Calculated properties

Pt (111), bare, full inhibitor layer of trimethoxy(propyl)silane (bound by Si(nPr)(OMe)3 → SiC6H15O3* + ½ H2), inhibitor coverage 1.8 nm⁻² (molecules), 1.67 nm² cell / optB88-vdW//r2SCAN+rVV10 (remark: r2SCAN+rVV10 missed its lab check on layers' densities and losses) / mean energy of reaction per molecule: -0.93 eV / re-adsorption reaction energy of the least strongly bound molecule: -0.93 eV